First-principles data

| Compound | Symmetry | Functional | Result |
|---|---|---|---|
| SnNbSr2O6 | P4/mmm | PBEsol | density of electronic states g(E) within roughly 0.2 eV on either side of the Fermi level 0.326 states/eV per atom |
| FeLu4Ge8 | Pmm2 | PBE | heat of formation -0.5 eV/atom |
| Ti4Si3Ge | C2/m | LDA | density of electronic states g(E) within roughly 0.4 eV on either side of the Fermi level 0.656 states/eV per atom |
| LaPb2TaO6 | Fm-3m | rSCAN | effective mass of electrons 0.31 m0 |